First-principles data

1. bare monoclinic HfO2(001), reacted XeF2 (split into Xe (on Hf) and 2 × F (on Hf)), coverage 0.95 per nm²: r²SCAN on r²SCAN+rVV10 geometries (remark: the surface is metastable, as it has a lower form; other products may be lower) shift of the vacuum level by the adsorbate (relative to the adsorbate-free surface) 0.23 eV
2. a-SiO2 functionalized with OH at 4.1 groups/nm², adsorbed product of the step O-H* + O-SiH2Me* → (O)2SiHMe* + H2 (earlier: SiH3Me binds at O-H and loses H as H2), coverage 0.69 per nm²: r²SCAN on r²SCAN+rVV10 geometries (remark: one small patch, and a learned potential made the glass; the surface is metastable, as it has a lower form; the product may have lower forms) shift of the vacuum level by the adsorbate (relative to the adsorbate-free surface) -0.19 eV